Simulation summary

Calculations on SiH₃OH* on Mo(111) with r²SCAN+rVV10//rev-vdW-DF2 (remark: the same calculation in rev-vdW-DF2 missed its lab check on binding energies) yield a G_ads (harmonic), 10 Pa, 200 °C of -0.89 eV, a G_ads (harmonic), 10 Pa, 300 °C of -0.64 eV and a G_ads (harmonic), 10 Pa, 400 °C of -0.39 eV.